{"compound": "brunogeierite (GeFe2O4)", "system": "biaxially strained by +0.75% in the (111) plane", "method": "PBEsol", "remark": "doubtful", "average in-plane stress (σxx + σyy)/2 (tensile > 0) [GPa]": 1.532}